Calculated properties

Formula  Case  Method  Remark  ε(+1/0) − E_VBM, a-In3GaZn2O8 [eV]
Ga on Hf's site near the interface of amorphous HfO2 on amorphous In3GaZn2O8  2.0 Å into the amorphous HfO2 from interface 2, at a site bonded to 7 O  TASK  one site in one model; a metastable level in HSE06; involves a charge at which the stack's own anions bond to each other; the same calculation in HSE06 missed its lab check  0.60